## gaseous RuCl2(CO), name: carbonyldichlororuthenium
B2GP-PLYP-D3(BJ)//ωB97X-D3(BJ) results
remark: the singlet is spin-contaminated, so the true gap may differ much
S–T gap E_singlet − E_triplet (without ZPVE): 0.29 eV

## gaseous RuHCl2⁻, triplet, anion of: dichlorohydridoruthenium
ωB97M-V//ωB97X-D3(BJ) results
remark: the singlet is spin-contaminated, so the true gap is probably about twice this
S–T gap E_singlet − E_triplet (without ZPVE): 0.34 eV

## gaseous Ru(iPrCp)⁻, triplet, anion of: (isopropylcyclopentadienyl)ruthenium
r²SCAN-D4//ωB97X-D3(BJ) results
remark: the singlet is spin-contaminated, so the true gap is probably about twice this; a ground state's spin is unsure
S–T gap E_singlet − E_triplet (without ZPVE): 0.23 eV

## gaseous ZrHCl2⁻, triplet, anion of: dichlorohydridozirconium
B2GP-PLYP-D3(BJ)//ωB97X-D3(BJ) results
remark: the singlet is spin-contaminated, so the true gap may differ much; a ground state's spin is unsure
S–T gap E_singlet − E_triplet (without ZPVE): 0.06 eV

## gaseous MoBr(CO)2⁻, triplet, anion of: bromodicarbonylmolybdenum
r²SCAN-D4//ωB97X-D3(BJ) results
remark: the singlet is spin-contaminated, so the true gap may differ much
S–T gap E_singlet − E_triplet (without ZPVE): 0.11 eV

## gaseous TiCl3⁻, triplet, anion of: titanium trichloride
ωB97M-V//ωB97X-D3(BJ) results
remark: the singlet is spin-contaminated, so the true gap is probably about twice this
S–T gap E_singlet − E_triplet (without ZPVE): 0.26 eV

## gaseous Mo(NMe2)3⁺, triplet, cation of: tris(dimethylamido)molybdenum
ωB97M-V//ωB97X-D3(BJ) results
remark: a ground state's spin is unsure
S–T gap E_singlet − E_triplet (without ZPVE): 0.08 eV

## gaseous EtCp⁺, triplet, cation of: ethylcyclopentadienyl radical
B2GP-PLYP-D3(BJ)//ωB97X-D3(BJ) results
remark: the singlet is spin-contaminated, so the true gap may differ much; a ground state's spin is unsure
S–T gap E_singlet − E_triplet (without ZPVE): 0.18 eV

## gaseous PdCp⁺, triplet, cation of: (cyclopentadienyl)palladium
r²SCAN-D4//ωB97X-D3(BJ) results
remark: the singlet is spin-contaminated, so the true gap is probably about twice this
S–T gap E_singlet − E_triplet (without ZPVE): 0.18 eV

## gaseous Nb(NtBu)⁺, triplet, cation of: (tert-butylimido)niobium
PBE0-D3(BJ)//ωB97X-D3(BJ) results
remark: the singlet is spin-contaminated, so the true gap is probably about twice this
S–T gap E_singlet − E_triplet (without ZPVE): 0.30 eV

## gaseous Se(OEt)⁺, triplet, cation of: ethoxoselenium
ωB97M-V//ωB97X-D3(BJ) results
remark: the singlet is spin-contaminated, so the true gap is probably about twice this
S–T gap E_singlet − E_triplet (without ZPVE): 0.25 eV

## gaseous Re(OH)4⁻, triplet, anion of: tetrahydroxorhenium
B2GP-PLYP-D3(BJ)//ωB97X-D3(BJ) results
remark: the singlet is spin-contaminated, so the true gap is probably about twice this; a ground state's spin is unsure
S–T gap E_singlet − E_triplet (without ZPVE): 0.34 eV

## gaseous Ta(OMe)2⁻, triplet, anion of: dimethoxotantalum
r²SCAN-D4//ωB97X-D3(BJ) results
remark: the singlet is spin-contaminated, so the true gap is probably about twice this; a ground state's spin is unsure
S–T gap E_singlet − E_triplet (without ZPVE): -0.06 eV

## gaseous TaH3, name: tantalum trihydride
PBE0-D3(BJ)//ωB97X-D3(BJ) results
remark: the singlet is spin-contaminated, so the true gap is probably about twice this
S–T gap E_singlet − E_triplet (without ZPVE): 0.26 eV

## gaseous Sb(OMe), name: methoxoantimony
ωB97M-V//ωB97X-D3(BJ) results
remark: the singlet is spin-contaminated, so the true gap is probably about twice this
S–T gap E_singlet − E_triplet (without ZPVE): 0.23 eV

## gaseous WClBr3, name: tribromochlorotungsten
B2GP-PLYP-D3(BJ)//ωB97X-D3(BJ) results
remark: the singlet is spin-contaminated, so the true gap is probably about twice this
S–T gap E_singlet − E_triplet (without ZPVE): 0.32 eV